Calculated properties

compound  space group  system  method  remark  result
WZnAl2  I-4m2  neutral Al-on-Zn antisite, 36-atom cell  r²SCAN  -  average DOS within approximately ±0.4 eV of the Fermi level 0.135 states/eV per atom
monoclinic Au$_{2}$Cu$_{4}$Pt$_{3}$ (100)  C2/m  8.0 Å slab  LDA  doubtful: it includes the strain energy of another functional's geometry  surface energy γ 2.1 J/m^2
monoclinic Al$_{5}$As$_{4}$In$_{2}$Sb$_{3}$  Cm  neutral As antisite on the Al site (site 4 of 5), 42-atom supercell  GGA-PBEsol  doubtful  total spin moment m$_{s}$ of the cell 0.163 μB; maximum local spin moment 0.022 μB
Ti2RuSi2  -  (100) film, about 9 Å thick (on the ordered crystal's own axes), with V for the outermost Ti  rev-vdW-DF2  -  average DOS within approximately ±0.2 eV of the Fermi level 0.825 states/eV per atom
SrFeRhAs2  I-4m2  (100) surface, 7.9 Å film  v2-sregTM  -  work function Φ 3.8 eV
Ni$_{2}$Sb$_{2}$Y  -  thin film exposing the (100) face, ~9 Å thick, indexed on the ordered crystal's axes, outermost Ni replaced by Pd  HSEsol  -  average DOS within approximately ±0.2 eV of the Fermi level 0.421 states/eV per atom
tetragonal Ni$_{5}$Se$_{2}$Sn  I4/mmm  nanosheet, thickness 1 layer  TM  -  average DOS within approximately ±0.2 eV of the Fermi level 0.612 states/eV per atom
hexagonal CrN (11$\bar{2}$0)  P6$_{3}$/mmc  6.6 Å slab  r²SCAN  doubtful  work function Φ 4.3 eV
tetragonal As$_{4}$CdIn$_{2}$Si  I$\bar{4}$2m  -  vdW-DF-cx  doubtful: the gap is so narrow that the bands may be crossed or inverted  calculated E$_{g}$ 0.1 eV
triclinic As$_{2}$RhSi$_{3}$  P1  substitutional Fe impurity at the Rh site (site 2 of 2), substituted fraction x = 1/6  ωB97X  -  calculated largest spacing between adjacent energy levels near the Fermi level 5.270 eV; calculated HOMO-LUMO gap 5.270 eV; total spin moment m$_{s}$ of the cell 1 μB; maximum local spin moment 1.480 μB
L12 PtNi3  Pm-3m  -  GGA-PBEsol  -  cell volume per atom 12 A^3/atom
Ruddlesden–Popper Ba$_{3}$O$_{7}$Sn$_{2}$  -  substitutional Nb impurity at the Sn site, substituted fraction x = 1/4  HSE  -  calculated largest spacing between adjacent energy levels near the Fermi level 3.164 eV; calculated HOMO-LUMO gap 0.151 eV; total spin moment m$_{s}$ of the cell 1 μB; maximum local spin moment 0.532 μB